Relaxed structures from a DFT study of interstitial O near the interface of orthorhombic HfO2(100) on amorphous SiO2

They can include metastable forms and reference structures, such as a clean host or a free molecule. Learned potentials proposed many of the starting structures, and made any amorphous part.

A periodic cell (Hf50O175Si37, net moment 2 μB), relaxed in r2SCAN:
262
Lattice="11.2608 0 0 0.0512 11.2991 0 0 0 25.829" pbc="T T T"
O 9.643 7.974 0.016
O 11.168 10.216 0.025
O 6.702 1.077 0.127
O 2.875 6.011 0.165
O 4.943 7.631 0.221
O 9.269 1.903 0.307
O 0.341 6.757 0.33
O 7.238 8.836 0.276
O 4.852 4.131 0.422
O 2.449 10.91 0.397
Hf 2.406 1.831 0.946
Hf 1.094 4.947 0.948
Hf 9.076 4.111 0.954
Hf 3.552 9.289 1.092
Hf 11.254 8.572 1.188
Hf 6.805 10.69 1.244
Hf 5.878 2.784 1.35
Hf 4.618 5.865 1.289
Hf 10.427 0.601 1.429
Hf 8.197 7.375 1.411
O 8.756 10.687 1.742
O 4.226 1.583 1.785
O 10.868 3.677 1.838
O 6.555 6.17 1.879
O 1.859 8.405 1.886
O 0.951 1.079 2.448
O 7.673 3.311 2.42
O 2.018 3.383 2.427
O 5.331 10.039 2.401
O 8.86 5.577 2.577
O 4.16 7.863 2.646
O 9.898 7.891 2.557
O 6.472 1.004 2.7
O 3.217 5.552 2.659
O 11.001 10.181 2.665
O 0.721 6.09 2.949
O 5.293 3.974 3.037
O 7.486 8.597 3.015
O 3.027 10.651 3.024
O 9.767 1.601 3.113
Hf 4.608 0.503 3.6
Hf 0.262 2.827 3.605
Hf 7.033 5.084 3.642
Hf 2.419 7.283 3.608
Hf 9.243 9.648 3.708
Hf 7.917 1.799 4.003
Hf 3.417 4.039 4.007
Hf 10.266 6.267 4.013
Hf 5.636 8.54 3.966
Hf 1.268 10.822 3.97
O 3.467 1.938 4.448
O 10.283 4.199 4.512
O 5.801 6.474 4.493
O 1.238 8.729 4.489
O 8.05 11.037 4.514
O 0.503 1.269 5.015
O 9.52 8.062 5.048
O 5.042 10.299 5.023
O 7.26 3.543 5.057
O 2.729 5.785 5.108
O 1.661 3.518 5.202
O 8.422 5.794 5.211
O 3.915 8.029 5.235
O 10.669 10.323 5.232
O 6.118 1.288 5.256
O 9.102 1.997 5.749
O 4.638 4.222 5.723
O 0.162 6.488 5.724
O 6.899 8.764 5.708
O 2.451 11.015 5.718
Hf 0.07 8.585 6.242
Hf 2.29 1.772 6.26
Hf 9.059 4.052 6.277
Hf 4.541 6.303 6.263
Hf 6.813 10.854 6.258
Hf 10.315 0.612 6.591
Hf 5.827 2.844 6.641
Hf 1.349 5.086 6.638
Hf 8.071 7.383 6.596
Hf 3.64 9.617 6.606
O 10.88 3.927 7.146
O 1.919 8.473 7.106
O 8.639 10.73 7.13
O 4.111 1.706 7.176
O 6.371 6.19 7.155
O 0.831 1.101 7.578
O 9.857 7.907 7.618
O 7.595 3.411 7.727
O 3.133 5.608 7.677
O 5.405 10.168 7.663
O 6.521 1.115 7.845
O 8.737 5.638 7.821
O 4.296 7.888 7.833
O 11.007 10.147 7.777
O 1.955 3.343 7.889
O 0.749 6.201 8.33
O 9.717 1.697 8.384
O 5.225 3.925 8.429
O 7.494 8.487 8.387
O 3.066 10.707 8.356
Hf 2.488 7.379 8.838
Hf 9.202 9.691 8.835
Hf 4.748 0.596 8.927
Hf 0.153 2.831 8.914
Hf 6.915 5.163 8.898
Hf 10.176 6.381 9.142
Hf 1.223 10.766 9.126
Hf 7.85 1.903 9.324
Hf 3.381 3.95 9.316
Hf 5.651 8.63 9.306
O 1.173 8.697 9.617
O 10.257 4.319 9.784
O 3.444 1.881 9.889
O 5.767 6.552 9.87
O 8.258 11.18 9.926
O 0.569 1.184 10.085
O 2.662 5.771 10.234
O 9.56 8.125 10.198
O 10.667 10.306 10.318
O 5.077 10.351 10.282
O 6.134 1.332 10.387
O 8.353 5.945 10.368
O 3.798 8.12 10.396
O 7.212 3.703 10.462
O 1.551 3.49 10.591
O 11.237 6.536 10.999
O 9.115 2.186 11.057
O 4.494 4.188 11.052
O 6.959 8.902 11.073
O 2.263 10.807 11.073
Hf 9.005 4.22 11.434
Hf 4.34 6.328 11.403
Hf 0.159 8.628 11.412
Hf 2.15 1.533 11.463
Hf 9.939 0.4 11.605
Hf 6.689 11.016 11.606
Hf 8.27 7.522 11.735
Hf 1.193 5.232 11.828
O 1.855 8.233 12.243
Hf 3.436 9.459 12.224
Hf 5.844 3.464 12.386
O 10.784 3.961 12.479
O 0.26 1.465 12.58
O 5.871 5.656 12.644
O 8.411 11.089 12.557
O 8.815 5.826 12.848
O 4.707 7.794 12.83
O 9.803 8.214 12.849
O 3.431 1.101 12.934
O 2.942 5.797 12.861
O 10.953 10.311 12.873
O 6.026 1.477 12.969
O 5.21 10.492 13.049
O 1.849 3.293 13.256
O 7.71 3.756 13.348
Si 0.249 2.848 13.383
O 7.069 7.956 13.453
Si 4.794 0.663 13.697
O 0.687 5.909 13.701
O 4.453 3.511 13.789
Si 5.823 6.888 13.83
Si 10.287 9.315 13.973
O 2.765 9.86 14.082
Si 8.161 5.124 14.173
Si 2.15 6.132 14.312
Si 3.009 3.533 14.471
O 7.002 6.066 14.795
O 0.308 8.787 14.776
O 10.988 2.71 14.853
O 2.458 7.463 15.127
Si 1.894 8.976 15.095
O 9.138 9.594 15.082
O 2.609 4.882 15.239
O 4.878 6.91 15.168
O 4.798 0.807 15.329
O 9.186 4.955 15.402
O 2.768 2.333 15.528
O 0.393 0.353 15.941
Si 11.02 1.808 16.187
Si 4.083 1.871 16.352
O 9.607 7.401 16.448
O 4.967 3.237 16.545
O 9.472 1.595 16.594
Si 9.222 8.973 16.6
O 1.847 9.581 16.616
Si 9.564 5.818 16.735
Si 0.619 10.511 17.1
O 7.452 3.136 17.227
O 0.544 2.662 17.31
O 10.942 5.155 17.268
O 10.454 9.738 17.34
O 7.798 9.155 17.396
Si 6.001 3.64 17.719
Si 8.641 2.235 17.818
O 3.713 1.381 17.858
O 8.572 5.579 17.966
Si 11.093 3.821 18.185
O 6.055 5.204 18.152
O 0.928 0.001 18.47
O 7.996 1.031 18.669
O 9.677 3.161 18.67
Si 7.084 8.915 18.862
O 5.584 2.771 19.017
Si 7.344 5.83 18.95
O 5.468 9.027 19.151
Si 4.29 1.855 19.319
O 7.369 7.394 19.285
O 0.727 4.189 19.454
O 1.269 6.835 19.683
Si 8.44 0.119 19.922
O 7.782 9.975 19.866
Si 0.36 10.917 19.914
O 10.072 11.27 19.935
O 0.549 9.33 20.016
O 4.765 0.545 20.111
O 3.329 2.663 20.37
O 7.508 5.064 20.365
Si 1.191 5.383 20.406
O 3.08 8.685 20.374
Si 1.542 8.193 20.534
Si 4.689 8.757 20.57
O 2.669 5.105 20.962
O 0.999 0.422 21.118
O 5.12 4.361 21.176
O 8.051 0.895 21.26
O 5.198 7.41 21.318
Si 3.615 3.898 21.419
Si 6.627 4.625 21.647
Si 4.72 0.17 21.689
O 0.195 5.488 21.683
O 5.067 9.893 21.67
O 1.062 7.928 22.067
O 7.261 3.266 22.225
O 3.291 0.444 22.332
Si 7.275 1.673 22.402
Si 1.718 0.658 22.529
O 5.787 1.054 22.523
O 6.537 5.771 22.797
Si 0.456 6.615 22.821
Si 5.48 7.003 22.864
O 3.436 3.647 23.019
O 1.425 2.138 23.122
O 4.104 6.664 23.632
O 1.268 10.882 23.647
O 10.356 6.768 23.671
O 6.177 8.209 23.724
O 8.116 1.417 23.766
O 1.622 6.212 23.848
Si 2.545 2.838 24.11
Si 2.838 6.947 24.642
O 3.329 1.719 24.952
O 2.668 8.476 25.14
Si 5.87 8.667 25.225
Si 1.156 11.059 25.231
Si 7.908 1.923 25.256
Si 10.145 6.427 25.255
O 1.891 3.57 25.467
O 10.638 4.774 25.501
O 7.413 3.422 25.616
O 5.198 10.093 25.61
O 0.59 1.228 25.751
O 8.598 5.881 25.804

A periodic cell (Hf50O175Si37, charge -2), relaxed in r2SCAN:
262
Lattice="11.2608 0 0 0.0512 11.2991 0 0 0 25.829" pbc="T T T"
O 9.65 7.978 0.02
O 11.164 10.213 0.029
O 6.702 1.082 0.124
O 2.885 6.017 0.142
O 4.956 7.626 0.212
O 9.272 1.907 0.288
O 0.36 6.777 0.315
O 7.248 8.851 0.269
O 4.862 4.149 0.397
O 2.444 10.917 0.39
Hf 2.392 1.838 0.962
Hf 9.078 4.122 0.958
Hf 1.108 4.973 0.987
Hf 3.557 9.308 1.108
Hf 11.253 8.578 1.206
Hf 5.869 2.8 1.346
Hf 4.618 5.87 1.3
Hf 6.807 10.699 1.256
Hf 10.419 0.613 1.44
Hf 8.195 7.383 1.414
O 8.754 10.708 1.733
O 4.221 1.601 1.777
O 10.869 3.681 1.832
O 6.56 6.181 1.867
O 1.864 8.415 1.872
O 0.947 1.083 2.446
O 7.664 3.32 2.409
O 2.008 3.384 2.423
O 5.318 10.046 2.392
O 3.169 5.556 2.625
O 8.858 5.585 2.569
O 4.162 7.856 2.626
O 9.889 7.9 2.561
O 6.459 1.015 2.697
O 10.99 10.193 2.664
O 0.702 6.103 2.929
O 5.278 4.019 3.002
O 7.479 8.625 2.989
O 3.021 10.659 3.006
O 9.758 1.617 3.103
Hf 4.601 0.516 3.613
Hf 0.254 2.836 3.62
Hf 7.037 5.097 3.649
Hf 2.423 7.301 3.62
Hf 9.242 9.658 3.725
Hf 7.907 1.809 4.016
Hf 3.406 4.056 4.012
Hf 10.26 6.278 4.029
Hf 5.634 8.554 3.966
Hf 1.263 10.829 3.983
O 3.464 1.958 4.429
O 10.281 4.211 4.501
O 5.8 6.49 4.468
O 1.218 8.737 4.468
O 8.045 11.049 4.502
O 0.495 1.28 5.011
O 7.252 3.556 5.043
O 9.509 8.075 5.048
O 5.039 10.31 5.012
O 2.725 5.797 5.089
O 1.655 3.53 5.188
O 8.429 5.798 5.206
O 3.895 8.044 5.189
O 10.667 10.336 5.233
O 6.12 1.297 5.254
O 9.099 2.008 5.737
O 4.635 4.231 5.696
O 0.164 6.505 5.71
O 6.896 8.774 5.678
O 2.458 11.033 5.691
Hf 2.281 1.788 6.272
Hf 9.054 4.061 6.299
Hf 4.542 6.323 6.264
Hf 0.05 8.602 6.265
Hf 6.816 10.867 6.273
Hf 10.305 0.626 6.626
Hf 8.058 7.395 6.617
Hf 3.643 9.629 6.607
Hf 5.816 2.869 6.66
Hf 1.334 5.099 6.653
O 4.111 1.711 7.149
O 10.88 3.925 7.129
O 6.383 6.168 7.115
O 1.911 8.501 7.079
O 8.633 10.744 7.129
O 0.838 1.102 7.576
O 9.856 7.91 7.618
O 5.402 10.189 7.648
O 7.602 3.418 7.709
O 3.122 5.624 7.653
O 4.315 7.891 7.743
O 8.732 5.656 7.845
O 10.982 10.161 7.785
O 6.52 1.136 7.853
O 1.958 3.351 7.867
O 0.721 6.189 8.325
O 7.48 8.505 8.328
O 3.06 10.72 8.328
O 9.723 1.721 8.369
O 5.221 3.938 8.401
Hf 2.481 7.388 8.814
Hf 4.751 0.621 8.932
Hf 0.172 2.863 8.943
Hf 6.931 5.17 8.917
Hf 9.182 9.671 8.876
Hf 1.225 10.756 9.143
Hf 10.161 6.399 9.213
Hf 7.873 1.917 9.339
Hf 5.648 8.663 9.313
Hf 3.358 3.978 9.351
O 1.113 8.683 9.583
O 10.235 4.322 9.763
O 5.799 6.588 9.8
O 3.437 1.874 9.868
O 8.256 11.21 9.914
O 0.551 1.192 10.079
O 2.689 5.801 10.225
O 9.527 8.124 10.212
O 3.764 8.166 10.21
O 10.65 10.315 10.328
O 5.085 10.398 10.256
O 6.138 1.381 10.42
O 7.26 3.702 10.43
O 8.333 5.959 10.448
O 1.572 3.495 10.568
O 4.541 4.132 10.992
O 11.207 6.522 11.049
O 6.982 8.938 10.999
O 2.231 10.814 11.04
O 9.163 2.202 11.05
Hf 4.39 6.391 11.348
Hf 2.149 1.538 11.442
Hf 0.093 8.601 11.394
Hf 9.048 4.251 11.463
Hf 9.947 0.412 11.62
Hf 6.676 10.994 11.608
Hf 1.297 5.393 12.024
Hf 8.09 7.503 11.96
O 1.817 8.151 12.164
Hf 5.882 3.393 12.293
Hf 3.389 9.42 12.278
O 10.861 4.069 12.515
O 5.975 5.603 12.529
O 4.64 7.925 12.525
O 8.412 11.091 12.549
O 0.261 1.507 12.578
O 3.187 5.696 12.822
O 3.412 1.05 12.93
O 9.748 8.221 12.873
O 10.955 10.302 12.888
O 6.04 1.427 12.975
O 8.814 5.764 12.954
O 5.196 10.472 13.047
O 1.906 3.305 13.237
O 7.82 3.605 13.278
Si 0.303 2.902 13.359
O 6.982 7.719 13.592
Si 4.789 0.639 13.686
O 4.517 3.41 13.736
O 1.146 6.013 13.837
Si 5.913 6.538 13.959
Si 10.274 9.311 13.983
O 2.702 9.749 14.14
Si 8.174 4.935 14.213
Si 3.081 3.499 14.443
Si 2.805 6.216 14.454
O 4.513 6.567 14.702
O 11.036 2.767 14.831
O 0.256 8.78 14.839
O 6.857 5.537 14.907
O 9.102 9.619 15.07
Si 1.845 8.912 15.215
O 4.8 0.75 15.332
O 2.799 4.8 15.301
O 9.249 4.902 15.428
O 2.783 2.276 15.484
O 2.408 7.452 15.461
O 0.344 0.389 15.927
Si 11.039 1.872 16.156
Si 4.074 1.82 16.334
O 4.986 3.165 16.544
O 9.539 7.407 16.452
O 9.485 1.689 16.559
Si 9.161 8.984 16.572
Si 9.559 5.82 16.733
O 1.757 9.641 16.697
Si 0.512 10.565 17.105
O 0.564 2.72 17.287
O 7.459 3.122 17.292
O 10.937 5.22 17.34
O 7.724 9.158 17.362
O 10.351 9.782 17.354
Si 5.988 3.607 17.719
Si 8.685 2.249 17.833
O 3.682 1.364 17.859
O 8.54 5.562 17.946
Si 11.117 3.854 18.191
O 6.017 5.17 18.165
O 0.738 0.117 18.469
O 8.117 0.987 18.656
O 9.716 3.168 18.698
Si 7.045 8.907 18.831
Si 7.316 5.814 18.927
O 5.567 2.74 19.026
O 7.322 7.383 19.246
O 5.436 9.034 19.15
Si 4.258 1.844 19.314
O 0.763 4.193 19.465
O 1.307 6.845 19.688
O 7.753 9.951 19.843
Si 8.43 0.082 19.948
O 0.627 9.359 19.93
Si 0.333 10.933 19.936
O 4.712 0.532 20.121
O 10.039 11.166 20.161
O 3.32 2.666 20.381
O 7.502 5.075 20.357
Si 1.213 5.395 20.412
O 3.098 8.691 20.445
Si 1.553 8.211 20.528
Si 4.707 8.772 20.594
O 2.685 5.115 20.984
O 1.027 0.434 21.11
O 7.937 0.889 21.232
O 5.125 4.354 21.187
O 5.237 7.425 21.323
Si 3.618 3.897 21.433
Si 6.632 4.635 21.644
Si 4.704 0.179 21.703
O 0.203 5.513 21.676
O 5.11 9.912 21.684
O 0.992 7.979 22.038
O 7.277 3.281 22.223
O 3.278 0.402 22.366
Si 7.238 1.688 22.405
Si 1.71 0.661 22.542
O 5.734 1.112 22.533
O 6.553 5.777 22.796
Si 0.447 6.649 22.812
Si 5.501 7.013 22.872
O 3.438 3.648 23.03
O 1.429 2.148 23.121
O 4.119 6.67 23.62
O 1.231 10.892 23.649
O 10.353 6.773 23.671
O 6.195 8.218 23.728
O 8.092 1.413 23.756
O 1.639 6.266 23.809
Si 2.542 2.846 24.128
Si 2.855 6.968 24.636
O 3.321 1.72 24.956
O 2.696 8.497 25.123
Si 5.876 8.674 25.232
Si 1.145 11.065 25.24
Si 7.904 1.928 25.253
Si 10.155 6.434 25.263
O 1.89 3.58 25.477
O 10.649 4.791 25.512
O 7.416 3.429 25.601
O 5.2 10.1 25.607
O 0.582 1.234 25.749
O 8.603 5.888 25.796

A periodic cell (Hf50O175Si37, charge -1, net moment 1 μB), relaxed in r2SCAN:
262
Lattice="11.2608 0 0 0.0512 11.2991 0 0 0 25.829" pbc="T T T"
O 9.646 7.973 0.017
O 11.163 10.212 0.026
O 6.698 1.077 0.127
O 2.882 6.008 0.162
O 4.953 7.619 0.216
O 9.267 1.904 0.297
O 0.35 6.764 0.325
O 7.245 8.841 0.27
O 4.856 4.139 0.411
O 2.444 10.906 0.392
Hf 2.395 1.833 0.955
Hf 9.074 4.115 0.956
Hf 1.098 4.955 0.965
Hf 3.554 9.291 1.093
Hf 11.251 8.574 1.198
Hf 6.803 10.69 1.249
Hf 5.871 2.79 1.35
Hf 4.619 5.863 1.303
Hf 10.419 0.608 1.435
Hf 8.195 7.377 1.412
O 8.752 10.699 1.737
O 4.22 1.592 1.781
O 10.866 3.676 1.833
O 6.558 6.176 1.876
O 1.86 8.41 1.876
O 0.946 1.082 2.445
O 7.665 3.316 2.415
O 2.011 3.385 2.424
O 5.317 10.042 2.391
O 8.859 5.58 2.572
O 4.159 7.858 2.631
O 9.89 7.896 2.559
O 6.46 1.008 2.701
O 3.193 5.556 2.653
O 10.991 10.187 2.663
O 0.71 6.095 2.939
O 5.282 4 3.02
O 7.478 8.615 2.996
O 3.019 10.657 3.015
O 9.759 1.609 3.107
Hf 4.597 0.51 3.605
Hf 0.254 2.833 3.614
Hf 7.034 5.092 3.647
Hf 2.419 7.294 3.615
Hf 9.238 9.654 3.715
Hf 7.907 1.804 4.011
Hf 3.409 4.05 4.016
Hf 10.262 6.272 4.021
Hf 5.631 8.55 3.963
Hf 1.261 10.827 3.976
O 3.464 1.952 4.439
O 10.278 4.205 4.504
O 5.798 6.485 4.483
O 1.221 8.733 4.477
O 8.045 11.044 4.508
O 0.494 1.276 5.011
O 9.51 8.07 5.046
O 5.038 10.308 5.014
O 7.25 3.552 5.051
O 2.723 5.796 5.109
O 1.655 3.526 5.198
O 8.422 5.796 5.207
O 3.898 8.042 5.204
O 10.663 10.33 5.232
O 6.119 1.296 5.264
O 9.095 2.005 5.742
O 4.632 4.231 5.716
O 0.159 6.498 5.718
O 6.893 8.773 5.687
O 2.451 11.03 5.701
Hf 2.28 1.782 6.268
Hf 9.051 4.058 6.288
Hf 4.536 6.322 6.265
Hf 0.053 8.596 6.254
Hf 6.811 10.861 6.266
Hf 10.301 0.619 6.608
Hf 8.059 7.392 6.603
Hf 3.64 9.629 6.603
Hf 5.817 2.861 6.654
Hf 1.339 5.096 6.652
O 10.878 3.929 7.13
O 6.37 6.179 7.139
O 1.911 8.499 7.091
O 8.628 10.741 7.132
O 4.106 1.716 7.161
O 0.826 1.105 7.573
O 9.85 7.91 7.614
O 7.591 3.421 7.721
O 3.128 5.619 7.683
O 5.397 10.187 7.653
O 8.726 5.649 7.83
O 4.305 7.893 7.773
O 10.981 10.157 7.784
O 6.51 1.132 7.864
O 1.953 3.354 7.89
O 0.735 6.2 8.326
O 7.479 8.495 8.339
O 3.056 10.729 8.335
O 9.712 1.719 8.366
O 5.218 3.935 8.433
Hf 2.482 7.395 8.82
Hf 4.74 0.621 8.932
Hf 0.151 2.853 8.923
Hf 6.921 5.177 8.909
Hf 9.178 9.677 8.863
Hf 1.216 10.764 9.131
Hf 10.16 6.396 9.174
Hf 7.859 1.912 9.333
Hf 3.369 3.983 9.345
Hf 5.649 8.662 9.307
O 1.132 8.696 9.594
O 10.234 4.322 9.752
O 3.437 1.899 9.877
O 5.777 6.581 9.851
O 8.246 11.207 9.912
O 0.554 1.199 10.076
O 9.533 8.117 10.203
O 2.689 5.812 10.267
O 3.767 8.159 10.266
O 10.646 10.316 10.326
O 5.077 10.391 10.258
O 6.127 1.381 10.436
O 7.229 3.707 10.448
O 8.33 5.957 10.414
O 1.552 3.524 10.599
O 9.154 2.2 11.034
O 11.234 6.506 10.992
O 6.978 8.941 10.997
O 2.244 10.825 11.037
O 4.493 4.171 11.057
Hf 2.148 1.53 11.442
Hf 9.032 4.241 11.432
Hf 4.383 6.396 11.388
Hf 0.099 8.6 11.389
Hf 9.944 0.415 11.615
Hf 6.673 10.996 11.607
Hf 1.272 5.309 11.912
Hf 8.142 7.514 11.883
O 1.795 8.175 12.203
Hf 3.4 9.409 12.24
Hf 5.886 3.39 12.305
O 10.834 4.022 12.498
O 8.404 11.106 12.548
O 0.28 1.504 12.576
O 5.95 5.608 12.588
O 4.621 7.897 12.614
O 9.761 8.227 12.843
O 3.4 1.107 12.947
O 8.835 5.761 12.908
O 10.941 10.319 12.886
O 6.021 1.448 13
O 3.008 5.863 12.968
O 5.168 10.49 13.03
O 1.881 3.355 13.272
O 7.836 3.605 13.271
Si 0.291 2.886 13.38
O 7.068 7.771 13.55
Si 4.766 0.648 13.693
O 4.499 3.482 13.746
O 0.55 5.855 13.703
Si 6.084 6.573 13.961
Si 10.256 9.318 13.966
O 2.72 9.777 14.11
Si 8.268 4.919 14.194
Si 3.067 3.525 14.453
Si 3.216 6.264 14.574
O 11.024 2.709 14.845
O 0.25 8.77 14.795
O 6.99 5.574 14.91
O 4.754 6.645 14.863
Si 1.833 8.918 15.126
O 9.105 9.602 15.075
O 2.337 7.399 15.243
O 4.763 0.761 15.333
O 2.832 4.869 15.3
O 9.34 4.869 15.403
O 2.768 2.329 15.509
O 0.387 0.348 15.941
Si 11.043 1.817 16.177
Si 4.065 1.84 16.345
O 9.577 7.378 16.428
O 4.983 3.182 16.538
O 9.493 1.612 16.585
Si 9.192 8.952 16.574
O 1.787 9.554 16.644
Si 9.601 5.793 16.722
Si 0.569 10.503 17.099
O 7.465 3.102 17.25
O 0.559 2.676 17.304
O 10.401 9.736 17.342
O 10.966 5.188 17.353
O 7.763 9.126 17.371
Si 6.005 3.6 17.71
Si 8.671 2.219 17.827
O 3.682 1.372 17.86
O 8.554 5.542 17.914
O 6.042 5.164 18.147
Si 11.115 3.817 18.206
O 0.855 0.02 18.465
O 8.054 0.992 18.668
O 9.7 3.145 18.687
Si 7.077 8.883 18.843
Si 7.346 5.795 18.917
O 5.582 2.734 19.013
O 5.464 9.001 19.146
Si 4.275 1.837 19.316
O 7.363 7.359 19.255
O 0.753 4.151 19.486
O 1.288 6.811 19.689
O 7.78 9.936 19.849
Si 8.442 0.077 19.935
Si 0.359 10.9 19.924
O 0.589 9.316 19.981
O 10.066 11.204 20.037
O 4.736 0.521 20.109
O 7.519 5.042 20.341
O 3.334 2.653 20.38
Si 1.206 5.363 20.421
O 3.097 8.66 20.394
Si 1.556 8.174 20.531
Si 4.705 8.742 20.578
O 2.684 5.097 20.983
O 1.024 0.409 21.11
O 5.132 4.349 21.172
O 8.003 0.856 21.256
O 5.223 7.399 21.321
Si 3.629 3.886 21.43
Si 6.643 4.614 21.63
Si 4.714 0.158 21.69
O 0.203 5.481 21.691
O 5.09 9.885 21.668
O 1.048 7.93 22.057
O 7.277 3.253 22.205
O 3.29 0.406 22.349
Si 7.261 1.661 22.4
Si 1.719 0.648 22.534
O 5.763 1.066 22.52
O 6.561 5.758 22.783
Si 0.462 6.615 22.824
Si 5.5 6.987 22.868
O 3.454 3.633 23.028
O 1.436 2.136 23.113
O 4.123 6.643 23.629
O 1.248 10.882 23.648
O 10.363 6.767 23.672
O 6.192 8.195 23.726
O 8.102 1.408 23.763
O 1.639 6.218 23.836
Si 2.549 2.833 24.118
Si 2.857 6.942 24.641
O 3.324 1.71 24.956
O 2.692 8.474 25.124
Si 5.875 8.661 25.226
Si 1.147 11.059 25.236
Si 7.902 1.923 25.256
Si 10.15 6.428 25.26
O 1.892 3.57 25.468
O 10.642 4.78 25.506
O 7.411 3.424 25.608
O 5.199 10.087 25.601
O 0.584 1.229 25.748
O 8.6 5.883 25.799
